Calculated properties

Q: What does HSE06 hybrid DFT give for thallium hexafluoroantimonate in R-3m?
A: The calculated energy band gap is 5.6 eV.

Q: What does MACE-MPA-0 (machine-learned potential) give for BaSrMgAs2 in Cmc2_1 (at 1.5 gigapascals)?
A: The volume is 30 A^3/atom.

Task: estimate the r²SCAN+SOC result for Ti4PdAg in Cmmm.
Answer: electronic density of states near the Fermi level (within about 0.2 eV) 0.520 states/eV per atom

Q: What does DFT (PBEsol) give for CsTlSe in P4/nmm (remark: doubtful)?
A: The mean electronic dielectric constant ε∞ is 6.731 and the direction-averaged n(0) is 2.595.

Q: What does MACE-MPA-0 (machine-learned potential) give for SnPb7Si4 in P1?
A: The volume is 31 A^3/atom.

Task: estimate the CHGNet 0.3.0 (machine-learned potential) result for Nb2Pd in P4/nmm (at 2 gigapascals) (remark: without LO-TO splitting).
Answer: highest phonon wavenumber at q = 0 (without LO–TO splitting) 162 1/cm

Task: estimate the PET-MAD-S 1.6 (machine-learned potential) result for LiAuC2 in P-6m2.
Answer: volume 16 A^3/atom

Task: estimate the DFT (PBEsol) result for Ag5BiF8 in C2/m.
Answer: volume 16 A^3/atom

Q: What does HSE06 hybrid DFT give for Nb3Hg in Pm-3n?
A: The lowest zone-centre optic mode frequency (negative when imaginary) is 26.89 1/cm.

Task: estimate the r2SCAN meta-GGA result for HfZrB4 in Pmmm (1 + 1 superlattice).
Answer: electrical resistivity at 300 K 5 μΩ-cm

Q: What does HSEsol give for Ca4Mn4Sn3Ge in I4mm (remark: not the ground state)?
A: The calculated energy band gap is 0.0 eV.

Q: What does DFT (PBEsol) give for EuAgSF in P4/nmm?
A: The a is 3.963 angstrom, the c-axis length is 8.913 angstrom, the density is 7.375 g/cm3 and the avg. NN distance rNN is 2.573 angstrom.

In experiments on Mg2SiO4 (forsterite, Pnma), the static permittivity is 6.3 (at 1 MHz).
Task: estimate the r²SCAN+D3(BJ) result for ringwoodite (magnesium orthosilicate).
Answer: static dielectric constant 7

Q: What does HSE06 hybrid DFT give for Tl2SBr6 in Fm-3m?
A: The calculated energy band gap is 2.2 eV.

Q: What does r2SCAN meta-GGA give for PbTi2O5 in Pmmn?
A: The lowest zone-centre optic mode frequency (negative when imaginary) is 33.24 1/cm.

Q: What does PBEsol+SOC give for alpha-tin?
A: The electronic density of states near the Fermi level (within about 0.4 eV) is 0.092 states/eV per atom.

Task: estimate the rev-vdW-DF2 result for Hf3Pt2SSe9 in P3m1.
Answer: calculated minimum direct band gap 0.939 eV

Task: estimate the r2SCAN meta-GGA result for CsRbHBr in R3m.
Answer: mean electronic dielectric constant ε∞ 2.578, direction-averaged n(0) 1.606 and birefringence (ne − no) 0.009

Q: What does PET-OMat-S (machine-learned potential) give for Zr5Cr in P4/mmm?
A: The volume is 21 A^3/atom.

In the lab, CuAlTe2 (I-42d) shows a band gap of 2.06 eV.
Task: estimate the HSE06 hybrid DFT result for copper aluminum ditelluride in P-4m2.
Answer: calculated energy band gap 1.6 eV

As measured, unstrained HfO2 (monoclinic, P21/c) has a highest zone-centre phonon of 774 cm⁻¹ (highest Raman-active mode, Raman spectroscopy).
Task: estimate the DFT (PBEsol) result for ferroelectric orthorhombic hafnium oxide (-3% [001] uniaxial strain) (remark: without LO-TO splitting).
Answer: highest phonon wavenumber at q = 0 (without LO–TO splitting) 739 1/cm

Q: What does DFT (PBEsol) give for Ta2Nb7 in C2/m (-1% biaxial strain parallel to (100))?
A: The lowest zone-centre optic mode frequency (negative when imaginary) is 86.29 1/cm.

Task: estimate the PET-MAD-S 1.6 (machine-learned potential) result for Ag2CuZn in P4mm (remark: without LO-TO splitting).
Answer: highest phonon wavenumber at q = 0 (without LO–TO splitting) 190 1/cm

Q: What does r2SCAN meta-GGA give for chromium tetraboride in Immm (+0.8% biaxial strain parallel to (001))?
A: The lowest zone-centre optic mode frequency (negative when imaginary) is 362.6 1/cm.

Task: estimate the r2SCAN meta-GGA result for Cu2MgSiTe4 in I-42m.
Answer: lowest zone-centre optic mode frequency (negative when imaginary) 51.77 1/cm, mean phonon thermal conductivity κph at a temperature of 300 K 6.330 W/(m·K), lattice thermal conductivity perpendicular to the c axis at 300 K 6.691 W/(m·K), lattice thermal conductivity κL along c at 300 K 5.609 W/(m·K) and average κL at 300 K (isotopically pure) 6.471 W/(m·K)

Task: estimate the r2SCAN meta-GGA result for Pd2Ag2Zn in I4/mmm.
Answer: density 10.63 g/cm3, avg. NN distance rNN 2.689 angstrom, a 2.931 angstrom, c-axis length 17.96 angstrom and average distance from the Ag site to its 12 nearest neighbors 2.882 angstrom

Q: What does HSE06+D3 give for Mg2Al2Te4Se in P-3m1 (-1% [1-100] uniaxial strain)?
A: The average strain perpendicular to the loading direction is 0.242 %.

Task: estimate the PET-MAD-S 1.6 (machine-learned potential) result for CdInGaTe2S2 in P1.
Answer: lowest zone-centre optic mode frequency (negative when imaginary) 58.91 1/cm

Task: estimate the DD-r²SCANH result for I8BrCl3 in P1 ((100) plane strained biaxially by -2.25%, remaining dimensions unchanged).
Answer: calculated minimum direct band gap 2.604 eV

Task: estimate the HSE06 hybrid DFT result for MoPt3Al2 in P4/mmm.
Answer: electronic density of states near the Fermi level (within about 0.2 eV) 0.365 states/eV per atom, polycrystalline shear modulus in the Voigt-Reuss-Hill approximation 97.29 GPa, VRH Young's modulus 257.0 GPa, elastic constant C11 440.4 GPa, elastic constant C12 82.36 GPa and elastic constant C13 193.7 GPa

Task: estimate the DFT (PBEsol) result for Ti2Co in I4/mcm (at the lattice parameters of Zr2Co).
Answer: electronic density of states near the Fermi level (within about 0.2 eV) 1.432 states/eV per atom

Task: estimate the DFT (PBEsol) result for BaCu2S2 in I41/amd (-3% biaxial strain in the (001) plane, other dimensions held) (remark: doubtful).
Answer: mean electronic dielectric constant ε∞ 6.696 and direction-averaged n(0) 2.588